{"compound": "TiZr3O8", "space_group": "I-42m", "system": "(110)-plane biaxial strain: -2%", "method": "DFT-PBEsol", "E_strained − E_unstrained [meV atom⁻¹]": 4.206, "average in-plane stress (tensile positive) [GPa]": -3.387}
{"compound": "AuCu3Sn4", "space_group": "P2/m", "system": "+1% biaxial strain in the (001) plane", "method": "DFT-PBEsol", "remark": "doubtful", "E_strained − E_unstrained [meV atom⁻¹]": 1.062}
{"compound": "VNbTa2O10", "space_group": "Pm", "system": "+0.75% [001] uniaxial strain", "method": "DFT-PBE", "E_strained − E_unstrained [meV atom⁻¹]": 0.442, "uniaxial stress σ (positive in tension) [GPa]": 1.462}
{"compound": "Ga3In2AsN4", "space_group": "P1", "system": "+1.6% [001] uniaxial strain", "method": "DFT-PBEsol", "E_strained − E_unstrained [meV atom⁻¹]": 2.044, "uniaxial stress σ (positive in tension) [GPa]": 2.778}
{"compound": "TiHfMgO5", "space_group": "Amm2", "system": "(100)-plane biaxial strain: -2%", "method": "SevenNet-0 (machine-learned potential)", "E_strained − E_unstrained [meV atom⁻¹]": 10.22, "average in-plane stress (tensile positive) [GPa]": -6.643}
{"compound": "h-BN", "space_group": "P6_3/mmc", "system": "(0001)-plane biaxial strain: -3%", "method": "r2SCAN+rVV10", "E_strained − E_unstrained [meV atom⁻¹]": 61.59, "average in-plane stress (tensile positive) [GPa]": -39.54}
{"compound": "WHfO5", "space_group": "Pm", "system": "+1.5% (100) biaxial strain, out-of-plane dimension fixed", "method": "DFT-PBE", "E_strained − E_unstrained [meV atom⁻¹]": 5.884, "average in-plane stress (tensile positive) [GPa]": 4.795}
{"compound": "BC2N", "space_group": "P222_1", "system": "+2% [001] uniaxial strain", "method": "MACE-MPA-0+D3(BJ) (machine-learned potential)", "E_strained − E_unstrained [meV atom⁻¹]": 4.063, "uniaxial stress σ (positive in tension) [GPa]": 11.02}